Calculated properties

Calculations on the reaction Zr(N(CH3)2)2(Cp)* → Zr(N(CH3)2)(Cp)* + N(CH3)2* on Al-terminated D023-ZrAl3(110) with harmonic transition-state theory on RPBE//rev-vdW-DF2 yield a log10 of the forward rate constant in s⁻¹ (200 °C) of 7.1, a log10 of the forward rate constant in s⁻¹ (300 °C) of 8.3, a log10 of the forward rate constant in s⁻¹ (400 °C) of 9.1 and a log10 of the backward rate constant in s⁻¹ (300 °C, per site at unit coverages) of -1.6.
Calculations on the reaction SiCl3CH3* → SiCl2CH3* + Cl* on Mo/Si-terminated tetragonal MoSi2(110) with harmonic transition-state theory on RPBE//rev-vdW-DF2 (remark: the saddle has no imaginary mode on a rigid slab) yield a log10 of the forward rate constant in s⁻¹ (200 °C) of 7.5, a log10 of the forward rate constant in s⁻¹ (300 °C) of 8.3, a log10 of the forward rate constant in s⁻¹ (400 °C) of 8.9, a log10 of the backward rate constant in s⁻¹ (300 °C, per site at unit coverages) of 4.5 and a log10 of the reaction probability per collision from the gas (300 °C) of -6.9.
With harmonic transition-state theory on rev-vdW-DF2, we obtain for the reaction Ni(iPr-dad)2* → Ni(iPr-dad)* + iPr-dad* on Al/Ni-terminated NiAl(110) precovered with 0.6 iPr-dad per nm² (1.64 nm² cell, iPr-dad: 1,4-diisopropyl-1,4-diazabutadiene) (remark: this method missed its lab check on clean surfaces' barriers; the path may rise further; only an estimate, as no saddle converged; may be too fast, as any rise to the separated fragments isn't counted) a log10 of the forward rate constant in s⁻¹ (200 °C) of -1.6, a log10 of the forward rate constant in s⁻¹ (300 °C) of 0.5 and a log10 of the forward rate constant in s⁻¹ (400 °C) of 2.0.
Calculations on the bond-breaking step MoOCl3* → MoCl3* + O* on hydrogen-precovered molybdenum (110), 10.7 H nm⁻² (1.12 nm² cell) with harmonic transition-state theory on rev-vdW-DF2 (remark: this method missed its lab check on clean surfaces' barriers; it may split as it lands; may be too fast, as any rise to the separated fragments isn't counted) yield a log10 of the forward rate constant in s⁻¹ (200 °C) of 8.7, a log10 of the forward rate constant in s⁻¹ (300 °C) of 9.4 and a log10 of the forward rate constant in s⁻¹ (400 °C) of 9.9.